{"formula": "AuCu2Li", "sg": "I-4m2", "case": "+2.4% biaxial strain in the (110) plane, other dimensions held", "xc": "LAK", "density of states within about 0.2 eV of the Fermi level [states/eV per atom]": 0.258, "mean Fermi velocity [10⁵ m/s]": 10.23}
{"formula": "Sc2InN", "sg": "R-3m", "case": "+2% uniaxial strain along [0001]", "xc": "r2SCAN", "density of states within about 0.2 eV of the Fermi level [states/eV per atom]": 0.498, "mean Fermi velocity [10⁵ m/s]": 4.717, "energy relative to the unstrained cell [meV/atom]": 3.971, "uniaxial stress, positive in tension [GPa]": 3.830}
{"formula": "Mo3CAs", "sg": "Cmcm", "case": "+1.5% biaxial strain in the (001) plane, other dimensions held", "xc": "r2SCAN", "density of states within about 0.2 eV of the Fermi level [states/eV per atom]": 0.751, "energy relative to the unstrained cell [meV/atom]": 8.529, "mean in-plane stress, positive in tension [GPa]": 6.346}
{"formula": "CaRhO", "sg": "P42/mmc", "xc": "r2SCAN", "density of states within about 0.2 eV of the Fermi level [states/eV per atom]": 0.835}
{"formula": "Zn3Sb2", "sg": "C2/m", "case": "+2.4% biaxial strain in the (010) plane", "xc": "PBEsol", "remark": "doubtful: the average over energy may be far from the value at the Fermi level itself, and can even change the other way", "density of states within about 0.2 eV of the Fermi level [states/eV per atom]": 0.044}
{"formula": "Hf2PtGe", "sg": "P21/m", "case": "+1.5% biaxial strain in the (001) plane", "xc": "r2SCAN", "density of states within about 0.2 eV of the Fermi level [states/eV per atom]": 0.571, "energy relative to the unstrained cell [meV/atom]": 5.970, "mean in-plane stress, positive in tension [GPa]": 3.198}
{"formula": "Nb3Cr2Mo3", "sg": "Immm", "case": "on the lattice of Nb3W2Mo3", "xc": "r2SCAN", "density of states within about 0.2 eV of the Fermi level [states/eV per atom]": 0.564}
{"formula": "Mn4Ni5", "sg": "I4/mmm", "case": "+3% biaxial strain in the (001) plane, other dimensions held", "xc": "PBEsol", "remark": "not the ground state", "density of states within about 0.2 eV of the Fermi level [states/eV per atom]": 0.987, "spin polarisation near the Fermi level [%]": 59.58, "largest spin moment on one atom [μB]": 2.983, "energy relative to the unstrained cell [meV/atom]": 24.79, "mean in-plane stress, positive in tension [GPa]": 10.88}
{"formula": "Ti2C", "sg": "P-3m1", "xc": "MN15-L", "density of states within about 0.2 eV of the Fermi level [states/eV per atom]": 0.684, "mean Fermi velocity [10⁵ m/s]": 2.694}
{"formula": "A15 V3Ge", "sg": "Pm-3n", "case": "+3% uniaxial strain along [110]", "xc": "PBEsol", "density of states within about 0.2 eV of the Fermi level [states/eV per atom]": 1.430, "energy relative to the unstrained cell [meV/atom]": 4.930, "uniaxial stress, positive in tension [GPa]": 5.303}
{"formula": "MnPtPd2", "sg": "P4/mmm", "xc": "r2SCAN", "density of states within about 0.2 eV of the Fermi level [states/eV per atom]": 0.714, "mean Fermi velocity [10⁵ m/s]": 4.675, "spin polarisation near the Fermi level [%]": -19.88, "largest spin moment on one atom [μB]": 4.162}
{"formula": "Ni2GeSi", "sg": "P21/m", "case": "+2% biaxial strain in the (001) plane", "xc": "PBEsol", "density of states within about 0.2 eV of the Fermi level [states/eV per atom]": 0.264, "energy relative to the unstrained cell [meV/atom]": 8.278, "mean in-plane stress, positive in tension [GPa]": 5.015}